{"formula": "AuNiSb (110) surface", "sg": "F4̄3m, cubic", "case": "4.2 Å slab", "xc": "PBEsol", "workfunction [eV]": 4.7}
{"formula": "Ag₂AsS₄Tl (010) surface", "sg": "I222, orthorhombic", "case": "6.8 Å slab", "xc": "WC", "remark": "doubtful: it includes the strain energy of another functional's geometry", "surface formation energy [J/m²]": 0.2}
{"formula": "In₉LaY₂", "sg": "P4/mmm, tetragonal", "xc": "LDA", "N(E) within ~0.4 eV of E_F [states/eV per atom]": 0.448}
{"formula": "ScInAlN3", "sg": "P3m1", "case": "neutral Sc-on-In antisite (site 1 of 2), 36-atom cell, from the pure elements", "xc": "r2SCAN", "remark": "doubtful: it includes the strain energy of another functional's geometry", "formation energy E_f [eV]": -3.8}